DFT results

DFT-HSE06 predicts that C on O's site next to Ta on Hf's site in monoclinic HfO2 (P21/c) has a spin magnetic moment in the +4 charge state of 1 μ_B, a spin magnetic moment in the +3 charge state of 0 μ_B, a spin magnetic moment in the +2 charge state of 1 μ_B, a spin magnetic moment in the -1 charge state of 0 μ_B and a spin magnetic moment in the -2 charge state of 1 μ_B.